Calculated properties

| Crystal | Symmetry | Case | Functional | Remark | Result |
|---|---|---|---|---|---|
| WRh2Al | P4/mmm | +1% biaxial strain in the (100) plane | DFT-LDA | - | average volume per atom 13.7 Å³ per atom |
| CoPd2 | Cmcm | spins up-up-down-down | HSE06 hybrid DFT | - | magnetic moment per atom 0.01 μ_B/atom |
| ordered YAl₀.₅In₀.₅N₂ | No. 65 | - | HLE17 | - | m_e* 0.13 m_e |
| Mn4RhPt | F-43m | - | TM | not the ground state | average volume per atom 12.1 Å³ per atom |